Calculated properties

r2SCAN+rVV10 predicts that a free-standing (111) film of 6 cation layers cut from polar orthorhombic (Pca21) HfO2 (polar axis c, with 1 × (OH⁻ added on the positive face and H⁺ added on the negative face) per 45 Å² cell) (remark: not checked against measurements) has a surface stress component parallel to the 7.11 Å lattice vector (positive = tensile) of 5.60 N/m, a surface stress perpendicular to the 7.11 Å cell edge (tensile positive) of 3.07 N/m and an absolute shear surface stress along the 7.11 Å lattice vector of 0.07 N/m.